Calculated properties

[r²SCAN+rVV10] aniline adsorbed on bare NiSi(010), in the setting Pnma, whose b is the shortest axis, adsorbed without dissociation, 0.89/nm² (remark: the thin slab distorts; the surface is metastable, as it has a lower form): shortest C(adsorbate)-Ni(surface) bond length = 2.11 Å, shortest C(adsorbate)-Si(surface) bond length = 2.01 Å, largest change in carbon-carbon bond length on adsorption = 0.154 Å, largest change in d(C–N) from the free to the adsorbed molecule = -0.055 Å, largest change in d(C–H) from the free to the adsorbed molecule = 0.014 Å
[HSE06 + transition-state theory with a kT/h prefactor] silicon dangling bond with two O back-bonds and one Si back-bond near the SiO2/Si(001) interface (model no. 2), 0.9 Å into the amorphous SiO2 from interface 1, total charge 0, reaction: Si• + H2O → Si-OH + H (remark: one path at one site in one model; the bonds that change differ from those named; not checked against measurements): log10 of the backward rate constant in s⁻¹, including ZPE correction, at 125 °C = 4.5, log10 of the backward rate constant in s⁻¹, including ZPE correction, at 400 °C = 8.2
[harmonic transition-state theory on optB88-vdW//rev-vdW-DF2] MoBr(ads) + H(ads) → Mo(ads) + HBr(ads) on Si-terminated Mo3Si(110) (remark: the same calculation in rev-vdW-DF2 missed its lab check on barriers; only an estimate, as no saddle converged): log10 of the forward rate coefficient in s⁻¹ per surface site at 200 °C, for unit coverages of the reactants = -5.5, log10 of the forward rate coefficient in s⁻¹ per surface site at 300 °C, for unit coverages of the reactants = -2.0, log10 of the forward rate coefficient in s⁻¹ per surface site at 400 °C, for unit coverages of the reactants = 0.5, log10 of the reverse rate constant in s⁻¹ at 300 °C, per site at unit coverages = 13.1
[ωB97X-D3(BJ)] post-reactive complex for MoO2I2 + Si2H6 → MoH(O)2I + SiH3SiH2I (ligand exchange, gas phase), 2S+1 = 1: entropy with respect to the infinitely separated reactants (298 K, 1 bar) = -149.4 J/(mol K), sum of Hirshfeld charges on the atoms of the first reactant = -0.06 e
[DD-PBE0 on HSE06 geometries] β-Ga2O3 (C2/m), N on O's site next to a vacancy of Ga, charge -1, spin 1/2, on the Ga site with 4 O at a mean 1.84 Å and the O site with 3 Ga at a mean 1.87 Å, about C1 symmetry, nucleus: Ga with 5 O at 1.89 to 2.05 Å, 3.69 Å from the atom with the most spin (remark: this charge is never the stable one): e²qQ/h for ⁶⁹Ga = 23.0 MHz, spin-up minus spin-down electron count in the atom's Voronoi cell = 0.006 electrons
[CCSD(T)//ωB97X-D3(BJ)] loss of SH from SeCl(SH) to give SeCl in the gas phase (remark: not checked against measurements): bond dissociation energy at 0 K = 2.34 eV
[transition-state theory on optB88-vdW//r²SCAN+rVV10] amorphous SiO2 with a surface F density of 4.1 nm⁻², reaction SiMe3(NMe2) → SiMe3* + NMe2* (opening one of the surface's Si-O bonds; SiMe3(NMe2) = (dimethylamino)trimethylsilane), lateral cell area 1.45 nm², under 10 Pa of gas (remark: r2SCAN+rVV10 missed its lab check on sticking probabilities; an unconfirmed saddle; one patch of a glass that a learned potential made; the slab has a lower form; with estimated vibrations): Arrhenius activation energy Ea with the adsorbed state as initial state, T = 250 °C = 1.19 eV, log10 of the surface reaction rate constant relative to the adsorbed state, k in s⁻¹, T = 250 °C = -1.0, log kb (base 10, backward reaction, s⁻¹) at 250 °C = -4.7, log10 of the reactive sticking coefficient at 250 °C = -11.4
[HSE06] beryllium-doped Hf0.5Zr0.5O2, monoclinic P21/c polymorph, 3.12% cation-site substitution, 1.56% of O sites vacant as compensation, fully relaxed Zr16Hf15BeO63 supercell, one special quasi-random structure (remark: not checked against measurements): calculated VBM–CBM gap (counting any defect levels) = 5.3 eV
[DD-RSH-CAM] ferroelectric orthorhombic zirconium(IV) oxide, platinum at an interstitial site (remark: the guest may have taken a host atom's site; this charge state isn't settled): nearest-neighbour Pt–O distance, charge state -2 = 2.31 Å
[PBE0-D3(BJ)//ωB97X-D3(BJ)] the gas-phase dissociative ionization e⁻ + NiCpH → NiH + Cp⁺ + 2 e⁻ (remark: not checked against measurements): thermochemical reaction threshold ΔE(0 K) = 11.06 eV
[r²SCAN] In-Zn-O in the amorphous phase (In:Zn at. ratio 1:5), O atom (bonded to 4 Zn; to 5 Zn without the defect; 2.98 Å from the defect) at an O vacancy (charge 0; the missing O was bonded to 4 Zn; nearest metals Zn at 1.4 Å, Zn at 1.7 Å, Zn at 2.1 Å, Zn at 2.5 Å and Zn at 3.6 Å) (remark: such values missed their lab check; a learned potential made the glass): C_Q (e²qQ/h) of ¹⁷O = -2.99 MHz, electric field gradient asymmetry parameter = 0.72
[ωB97M-V//r²SCAN+rVV10] Ta(NtBu)(NEt2)3 adsorbed on β-Si3N4(0001) with 6.0 NH2 and 6.0 NH per nm², adsorbed without dissociation, 0.67/nm² (remark: not checked against measurements): E_ads (negative for stable adsorption) = -1.09 eV
[scalar-relativistic r²SCAN] free pair of neutral sodium and iridium atoms, lowest electronic state found, positive when Ir carries the partial positive charge: electric dipole moment μ(r = 0.6 Å) = 1.70 D, electric dipole moment μ(r = 0.7 Å) = -1.45 D, electric dipole moment μ(r = 0.8 Å) = -1.07 D, electric dipole moment μ(r = 0.9 Å) = -3.98 D, electric dipole moment μ(r = 1 Å) = -5.03 D, electric dipole moment μ(r = 1.1 Å) = -4.22 D
[HSE06] monoclinic (P21/c) Hf0.5Zr0.5O2 with B on 12.5% of the cation sites and compensating vacancies on 3.12% of the O sites, stress-free, one quasi-random Hf14Zr14B4O62 cell (remark: not checked against measurements): direction-averaged optical permittivity = 4.10
[r²SCAN+rVV10] Mo(110), with half a layer of O in threefold hollows (2×1), surface Mo atom (bonded to O and 10 Mo, and to N of the adsorbate; 1.0 Å below the adsorbate-free surface's top heavy atom) beside intact adsorbed NH3, coverage 0.89 per nm²: Mo–O bond length = 2.12 Å, shortest Mo–Mo bond = 2.59 Å, largest bonded Mo–Mo distance = 3.26 Å, Mo(surface)-N(adsorbate) bond distance = 2.30 Å
[harmonic transition-state theory on rev-vdW-DF2] conversion of Al(CH3CH(CH2)CH3)3* and RhCl(CO)2* into Al(CH3CH(CH2)CH3)3Cl* and Rh(CO)2* on aluminum/rhodium-terminated RhAl(110) (remark: this method missed its lab check on barriers; only an estimate, as no saddle converged): log10 of the forward rate coefficient in s⁻¹ per surface site at 200 °C, for unit coverages of the reactants = -0.9, log10 of the forward rate coefficient in s⁻¹ per surface site at 300 °C, for unit coverages of the reactants = 1.6, log10 of the forward rate coefficient in s⁻¹ per surface site at 400 °C, for unit coverages of the reactants = 3.4, log10 of the reverse rate constant in s⁻¹ at 300 °C, per site at unit coverages = -1.7
[rev-vdW-DF2//r²SCAN+rVV10] AlN(0001), with three F for every four top Al atoms, etch step *AlF + HF(g) → *AlF-F + H (on 1 N) (HF splitting its H-F bond), site containing one N initially bound to Al atoms 1.91, 1.91, 1.91 and 1.91 Å away, 1.00 nm² slab cell (remark: not checked against measurements; a higher saddle may lie on the way; the polar slab has an unscreened field; the saddle covers only a later part of the step; the saddle covers only part of the step): energy barrier for the reverse reaction = 0.67 eV
[B2GP-PLYP-D3(BJ)//ωB97X-D3(BJ)] gas-phase ion-pair formation e⁻ + ZnMe(hfac) → Zn(hfac)⁻ + CH3⁺ + e⁻, hfac: hexafluoroacetylacetonato (remark: not checked against measurements): thermochemical reaction threshold ΔE(0 K) = 10.50 eV
[rev-vdW-DF2] tantalum nitride Ta5N6 (#193): maximum phonon frequency without LO-TO splitting = 672 1/cm, ZPE = 0.070 eV/atom, S_vib at 298 K per mole of formula units = 213.4 J/(mol K)
[transition-state theory on optB88-vdW//r²SCAN+rVV10] bare (100) face of TiN, reaction [C2H5O]* + HfCl4 → Cl* + [C2H5O]HfCl3 at a full inhibitor layer of ethanol (bound by EtOH → C2H5O* + ½ H2; 6.7 per nm²), lateral cell area 1.78 nm², under 10 Pa of gas (remark: not checked against measurements; from a constrained structure, not a true saddle; in the adsorbed product the ligand only bridges to the surface; the constraint may raise the top; with estimated vibrations): lg(r_net / s⁻¹) per site, competing pathways excluded, T = 150 °C = -17.7, lg(r_net / s⁻¹) per site, competing pathways excluded, T = 250 °C = -14.4, lg(r_net / s⁻¹) per site, competing pathways excluded, T = 350 °C = -12.0
[r²SCAN+rVV10] AlMe2Cl adsorbate on pristine RuO2(110), adsorbed without dissociation, 0.85/nm² (remark: partly dissociated, with a bond stretched by over 18%; the slab's magnetism is unchecked; the slab's magnetism is probably much exaggerated; at best metastable, as a reacted form is lower in r2SCAN+rVV10): q_ads (Bader, net) = 0.64 e, work function change upon adsorption = 0.13 eV, size of the Hirshfeld-partitioned spin moment on the adsorbed species = 0.05 Bohr magnetons
[LAK on r²SCAN geometries] amorphous In2O3, O atom (bonded to 4 In; 3.29 Å from the defect) at an O vacancy holding two H (charge 0; as two H on metals; the missing O was bonded to 4 In; nearest metals In at 2.0 Å, In at 2.1 Å, In at 2.9 Å, In at 3.2 Å and In at 3.6 Å) (remark: such values missed their lab check; a learned potential made the glass; the structure isn't a minimum in HSE06): C_Q (e²qQ/h) of ¹⁷O = 2.60 MHz
[r²SCAN-D4//PBE0-D3(BJ)] the gas-phase reaction SiMe3(NHSiMe3) + H2O → SiMe3(OH) + SiMe3(NH2) (remark: not checked against measurements; the barrier from the reactants' complex may be much higher): single-step enthalpy barrier at 298 K from separated reactants = 99.5 kJ/mol
[ωB97X-D3(BJ)] gaseous As(NH2)⁻, doublet, anion of: amidoarsenic: vibrational zero-point energy = 0.667 eV